Calculated properties

At the HSE06 hybrid DFT level, CaMgAgAuZn (C2221) shows a theoretical Eg of 0.00 eV.
According to DFT (PBEsol), Ga2AlN2P (P3m1) has a bulk modulus K of 131 GPa.
According to PBEsol+D3(BJ), B2 BaTe (at 6 GPa) has a theoretical Eg of 0.19 eV.
According to HSE06 hybrid DFT, InFeB2O6 (R-3) (remark: not the ground state) has a theoretical Eg of 3.56 eV.
At the r2SCAN meta-GGA level, Ga6N2SbAs3 (P1) shows a density of states within about 0.4 eV of the Fermi energy of 0.049 states/eV per atom, a G_VRH of 53.10 GPa, a VRH Young's modulus of 132.2 GPa, a highest Γ-point phonon frequency of the simulation cell of 592.1 1/cm, a Ga3NAs2–Ga3NSb2 mixing energy (Imm2 endmembers as reference) of 18.76 meV atom⁻¹ and a VRH Poisson's ratio of 0.245.
According to r²SCAN50, Rb4AlGa3Si2Ge2 (Imm2) (+2.4% uniaxial strain along [001], other dimensions held) (remark: doubtful: the k-mesh, or the interpolation on it, may be too coarse) has a theoretical Eg^dir of 2.380 eV.
At the HSE06 hybrid DFT level, ordered Zn0.5Cd0.5S0.25Se0.25Te0.5 (Fmm2) shows a volume of 28.0 Å^3/atom.
According to r²SCAN+rVV10, Sr2Mn2OTe2F2 (I4/mmm) has a net magnetization of 0.00 μB/atom.
At the DFT-LDA level, SrMgO2 (I41/amd) (remark: doubtful: it includes the strain energy of another functional's geometry) shows a formation energy from the elements of -2.90 eV/atom.
According to DFT-LDA, ScZrPSe (R3m) has a volume of 18.6 Å^3/atom.
At the HSE06 hybrid DFT level, ordered CdCuSi0.5Ge0.5 (P-6m2) (remark: without LO-TO splitting) shows an ω_max(Γ) of 265 1/cm.
According to HSE06+D3, HfZrS2Se2 (Cm) (+1% uniaxial strain along [010]) has a longest center-to-vertex distance in the S coordination polyhedron of 2.560 Å and an avg. transverse strain εT of -0.158 %.
According to DFT (PBEsol), ScReNi4 (F-43m) has a density of states within about 0.2 eV of the Fermi energy of 1.413 states/eV per atom, a spin polarisation in the vicinity of the Fermi level of 7.54 %, a G_VRH of 64.97 GPa, a VRH Young's modulus of 177.0 GPa, a single-crystal elastic constant C11 of 330.4 GPa and a single-crystal elastic constant C12 of 155.8 GPa.
At the DFT-LDA level, ScBa2TaO6 (Amm2) (remark: doubtful) shows an electron effective mass of 0.43 m_0.
According to PET-OMat-S (machine-learned potential), CaYPt2 (P4/mmm) (uniaxial strain ε = +1.5% along [001]) has a volume of 21.7 Å^3/atom.
According to DFT (PBEsol), Hf2TiSi6 (C222) has a room-temperature resistivity of 16.0 μΩ-cm.
At the r²SCANh level, 1T-HfS2 (uniaxial strain ε = +1.5% along [11-20]) shows a theoretical Eg^dir of 2.745 eV.
At the r2SCAN meta-GGA level, MgCN2 (R-3m) shows a volume of 10.9 Å^3/atom.
According to DFT (PBEsol), Ta2WSi6 (C222) has a lowest zone-center optical phonon frequency (negative if imaginary) of 121.9 1/cm, an electron-phonon interaction constant lambda of 0.305 and an electron mean free path (EMFP) at 300 K of 8.013 nm.
According to r2SCAN meta-GGA, ordered Sn0.4Si0.6 (Cm) has an average distance d_avg from Sn to the 4 nearest atoms of 2.679 Å.
At the DFT (PBEsol) level, ZrWGeSi3 (P4mm) shows a lowest zone-center optical phonon frequency (negative if imaginary) of 151.1 1/cm, an ab-plane electron-phonon resistivity at 300 K of 18.78 μΩ-cm, an e-ph resistivity at 300 K (I ∥ c) of 36.14 μΩ-cm, an electron-phonon interaction constant lambda of 0.473 and an electron mean free path (EMFP) at 300 K of 9.958 nm.
According to DFT (PBEsol), Ba3O2S (P-3m1) has a single-crystal elastic constant C13 of 45.13 GPa, a single-crystal elastic constant C33 of 99.98 GPa, a single-crystal elastic constant C44 of 37.87 GPa, a VRH Poisson's ratio of 0.294, an isotropic aggregate VP of 4.339 km s⁻¹ and an isotropic aggregate VS of 2.344 km s⁻¹.
According to MS1, AlB2N3 (P-4m2) (at 1.5 GPa) has a volume of 7.2 Å^3/atom.
According to GW (G0W0 from HSE06), SrCd2F6 (P-31m) has a theoretical Eg of 8.04 eV.
According to HSE06 hybrid DFT, ordered Ba0.5Sr0.5Bi5 (C2/m) (applied [010]–[100] shear of +4.5%) has a density of states within about 0.4 eV of the Fermi energy of 0.442 states/eV per atom and a shearing stress (τ) of 0.468 GPa.
According to AM05, Co5Al4Si (P4/mmm) has a formation energy from the elements of -0.64 eV/atom.
At the MACE-MPA-0 (machine-learned potential) level, SrLa2Ga3 (P4/mmm) shows a volume of 27.6 Å^3/atom.
According to BEEF-vdW, AgCuSb (F-43m) (under biaxial strain of -4.5% in the (001) plane) has a volume of 20.2 Å^3/atom.
At the MS0 level, HfIrCuAl (F-43m) shows a volume of 15.0 Å^3/atom.
At the SevenNet-l3i5 (machine-learned potential) level, KPS3 (Immm) shows a volume of 28.4 Å^3/atom.
According to DFT (PBEsol), MgZnGeSe3S (P1) has a hole conductivity effective mass (directional harmonic mean) of 0.382 m_0, a G_VRH of 20.73 GPa, a VRH Young's modulus of 52.63 GPa, a highest Γ-point phonon frequency of the simulation cell of 353.9 1/cm, a MgZnGeS4–MgZnGeSe4 mixing energy (I-4 endmembers as reference) of 2.645 meV atom⁻¹ and a VRH Poisson's ratio of 0.269.
According to r2SCAN meta-GGA, VNb4 (C2/m) (remark: without LO-TO splitting) has an ω_max(Γ) of 195 1/cm.